{"compound": "NbRh6Pt2", "space_group": "C2/m, No. 12", "method": "DFT (r2SCAN)", "interband contribution to ε_2 at 3 eV": 22, "interband contribution to ε_2 at 5 eV": 5.7}
{"compound": "Rh2ZnAl", "space_group": "Pmma, No. 51", "method": "DFT (r2SCAN)", "interband contribution to ε_2 at 0.5 eV": 34, "interband contribution to ε_2 at 0.75 eV": 21, "interband contribution to ε_2 at 1 eV": 16, "interband contribution to ε_2 at 1.25 eV": 16, "interband contribution to ε_2 at 1.5 eV": 16, "interband contribution to ε_2 at 2 eV": 16}
{"compound": "Pd3PtAu4", "space_group": "I4/mmm, No. 139", "method": "DFT (r2SCAN)", "interband contribution to ε_2 at 3 eV": 11, "interband contribution to ε_2 at 5 eV": 5.0}
{"compound": "TiV2Fe", "space_group": "Immm", "method": "DFT (r2SCAN)", "interband contribution to ε_2 at 3 eV": 23, "interband contribution to ε_2 at 5 eV": 10}
{"compound": "Ca2Ga", "space_group": "Pnma, No. 62", "method": "DFT (r2SCAN)", "interband contribution to ε_2 at 3 eV": 5.4, "interband contribution to ε_2 at 5 eV": 3.3}
{"compound": "La2RhPt4Sn3", "space_group": "P-4m2, No. 115", "method": "DFT (r2SCAN)", "interband contribution to ε_2 at 3 eV": 11, "interband contribution to ε_2 at 5 eV": 8.4}
{"compound": "BaAu4As3", "space_group": "P4/mmm", "method": "DFT (r2SCAN)", "interband contribution to ε_2 at 0.5 eV": 44, "interband contribution to ε_2 at 0.75 eV": 32, "interband contribution to ε_2 at 1 eV": 22, "interband contribution to ε_2 at 1.25 eV": 19, "interband contribution to ε_2 at 1.5 eV": 21, "interband contribution to ε_2 at 2 eV": 19}
{"compound": "PdPtIn", "space_group": "P21/m, No. 11", "method": "DFT (r2SCAN)", "interband contribution to ε_2 at 3 eV": 9.1, "interband contribution to ε_2 at 5 eV": 6.0}